1. interface of AlSb$_{0.75}$As$_{0.25}$ with Ga$_{0.4375}$Al$_{0.5625}$Sb grown on GaSb(001): HSE06 + spin-orbit coupling electron barrier from the first layer into the second 0.155 eV, hole barrier from the first layer into the second -0.303 eV, theoretical first layer's gap 1.380 eV, theoretical second layer's gap 1.232 eV
2. interface of Ga0.125Al0.875Sb with InP0.0625As0.9375 grown on Ga0.125Al0.875Sb(001): HSE06 + spin-orbit coupling electron barrier from the first layer into the second -1.417 eV, hole barrier from the first layer into the second 0.172 eV, theoretical first layer's gap 1.470 eV, theoretical second layer's gap 0.225 eV
3. interface of Al$_{0.875}$In$_{0.125}$As with aluminum arsenide grown on GaAs(001): HSE06 + spin-orbit coupling electron barrier from the first layer into the second -0.037 eV, hole barrier from the first layer into the second 0.139 eV, theoretical first layer's gap 1.869 eV, theoretical second layer's gap 1.971 eV
4. interface of Ag0.5K0.5NbO3 with Sr0.5Ba0.5TiO3 grown on Sr0.5Ba0.5TiO3(001): a dielectric-dependent hybrid + spin-orbit coupling (remark: this method failed a lab check: barrier for electrons) electron barrier from the first layer into the second 0.504 eV
5. interface of InP$_{0.875}$As$_{0.125}$ with In$_{0.5625}$Ga$_{0.4375}$As$_{0.8125}$P$_{0.1875}$ grown on InP(001): HSE06 + spin-orbit coupling electron barrier from the first layer into the second -0.167 eV, hole barrier from the first layer into the second -0.301 eV, theoretical first layer's gap 1.234 eV, theoretical second layer's gap 0.766 eV
6. ZnS0.125Se0.875/Zn0.4375Cd0.5625S on ZnSe(110): HSE06 + spin-orbit coupling electron barrier from the first layer into the second -0.412 eV, hole barrier from the first layer into the second 0.576 eV, theoretical first layer's gap 2.343 eV, theoretical second layer's gap 2.507 eV
7. interface of Al0.125In0.875As with AlSb0.625As0.375 grown on AlSb0.625As0.375(001): HSE06 + spin-orbit coupling electron barrier from the first layer into the second 0.974 eV, hole barrier from the first layer into the second -0.067 eV, theoretical first layer's gap 0.582 eV, theoretical second layer's gap 1.489 eV
8. Hg0.4375Zn0.5625Te/Zn0.5Mg0.5Te on MgSe0.375Te0.625(001): HSE06 + spin-orbit coupling electron barrier from the first layer into the second 0.976 eV, hole barrier from the first layer into the second 0.591 eV, theoretical first layer's gap 0.844 eV, theoretical second layer's gap 2.411 eV
9. interface of Ga$_{0.25}$In$_{0.75}$Sb with indium antimonide grown on InP$_{0.125}$Sb$_{0.875}$(001): HSE06 + spin-orbit coupling (remark: a layer has next to no gap) electron barrier from the first layer into the second 0.089 eV, hole barrier from the first layer into the second -0.027 eV, theoretical first layer's gap 0.038 eV, theoretical second layer's gap 0.100 eV
10. interface of lanthanum aluminate with BiGaO$_3$ grown on BiGaO$_3$(001): a dielectric-dependent hybrid + spin-orbit coupling (remark: this method failed a lab check: barrier for electrons) electron barrier from the first layer into the second -1.195 eV
11. interface of strontium hafnate with potassium niobate grown on SrHfO$_3$(001): a dielectric-dependent hybrid + spin-orbit coupling (remark: this method failed a lab check: barrier for electrons) electron barrier from the first layer into the second -2.992 eV
12. interface of Ga0.5Al0.5N with Ga0.375Al0.625N grown on Ga0.5Al0.5N(0001): HSE06 + spin-orbit coupling electron barrier from the first layer into the second 0.177 eV, theoretical first layer's gap 4.297 eV, theoretical second layer's gap 4.548 eV
13. interface of Zn$_{0.25}$Cd$_{0.3125}$Mg$_{0.4375}$S with ZnSe$_{0.375}$S$_{0.625}$ grown on GaAs(001): HSE06 + spin-orbit coupling electron barrier from the first layer into the second 0.167 eV, hole barrier from the first layer into the second -0.784 eV, theoretical first layer's gap 3.261 eV, theoretical second layer's gap 2.644 eV
14. interface of Cd$_{0.4375}$Mg$_{0.5625}$S$_{0.125}$Se$_{0.875}$ with Zn$_{0.625}$Hg$_{0.375}$Se grown on InP(001): HSE06 + spin-orbit coupling electron barrier from the first layer into the second -0.728 eV, hole barrier from the first layer into the second -0.692 eV, theoretical first layer's gap 2.514 eV, theoretical second layer's gap 1.094 eV
15. interface of Ga$_{0.5625}$In$_{0.4375}$P with Al$_{0.375}$In$_{0.625}$P grown on GaAs(110): HSE06 + spin-orbit coupling electron barrier from the first layer into the second 0.036 eV, hole barrier from the first layer into the second 0.101 eV, theoretical first layer's gap 1.942 eV, theoretical second layer's gap 2.078 eV
16. interface of Mg$_{0.875}$Cd$_{0.125}$Se with CdSe$_{0.0625}$S$_{0.9375}$ grown on InP(001): HSE06 + spin-orbit coupling electron barrier from the first layer into the second -0.996 eV, hole barrier from the first layer into the second -0.120 eV, theoretical first layer's gap 3.148 eV, theoretical second layer's gap 2.033 eV